- MgAu contact to diamond(110): r2SCAN meta-GGA interfacial energy σ 4.48 J m-2
- AgRu deposited on a-ZrO₂: r2SCAN meta-GGA (remark: a learned potential made the glass) work function of the separated electrode 4.095 eV, unrelaxed interfacial separation energy per unit area 0.552 J m-2
- GaAs(110)/Ga₂AsP(100) [zincblende (110)] interface, fit 3: r²SCAN+rVV10 (remark: this method missed its lab check) valence band lineup (GaAs measured from Ga₂AsP) 0.13 eV, conduction band lineup (GaAs measured from Ga₂AsP) -0.33 eV
- In₀.₈₁₂₅Al₀.₁₈₇₅As/In₀.₈₇₅Ga₀.₁₂₅As₀.₀₆₂₅P₀.₉₃₇₅ heterojunction, strained to InP (001): HSE06 + spin-orbit coupling conduction band lineup (In₀.₈₇₅Ga₀.₁₂₅As₀.₀₆₂₅P₀.₉₃₇₅ measured from In₀.₈₁₂₅Al₀.₁₈₇₅As) 0.184 eV, valence band lineup (In₀.₈₁₂₅Al₀.₁₈₇₅As measured from In₀.₈₇₅Ga₀.₁₂₅As₀.₀₆₂₅P₀.₉₃₇₅) 0.353 eV, calculated E_g(In₀.₈₁₂₅Al₀.₁₈₇₅As) 0.751 eV, calculated E_g(In₀.₈₇₅Ga₀.₁₂₅As₀.₀₆₂₅P₀.₉₃₇₅) 1.289 eV
- β-Al0.75In0.25GaO3/β-Ga2O3 on β-Ga2O3(001): a dielectric-dependent hybrid + spin-orbit coupling conduction band lineup (β-Ga₂O₃ measured from β-Al₀.₇₅In₀.₂₅GaO₃) -0.443 eV, calculated E_g(β-Al₀.₇₅In₀.₂₅GaO₃) 5.496 eV, calculated E_g(β-Ga₂O₃) 5.041 eV
- Pt₃Sn(111)/Ta₂O₅(100): r²SCAN+rVV10 with HSE06 band edges n-type Schottky barrier 1.09 eV
- ZrMo₂(100) on top of LaSn₃(100): r²SCAN+rVV10 work of separation (WoS) 3.44 J m-2, shortest film–substrate distance 2.75 Å, CPD -1.03 eV
- silver(I) iodide (space group #216): dielectric-dependent hybrid r²SCAN calculated band gap with SOC 2.99 eV [lab value: band gap 2.8 eV (zincblende)]
- Mo(110)/Y₂Si₂O₇(111): r²SCAN+rVV10 (remark: this method failed a lab check: a work of adhesion's change between two substrates) interfacial cleavage energy 1.47 J m-2, W_adh (upper limit 2 × metal surface energy) 1.47 J m-2, θ_c 124 degrees
- YSi contact to Si(001), with La segregation: r²SCAN with HSE06 band edges (remark: this method failed its lab check) n-type Schottky barrier 0.31 eV, p-type Schottky barrier 0.81 eV
- MgAl₂O₄(100) on top of Al(100): r²SCAN+rVV10 (remark: an idealized interface; this method failed its lab check) inverse interface capacitance (electronic and ionic response) 0.9 m²/F, ΔEOT in the static (relaxed-ion) limit 0.3 Å
- Pt(111)/Ta₃N₅(110): r²SCAN+rVV10 with HSE06 band edges n-type Schottky barrier 0.83 eV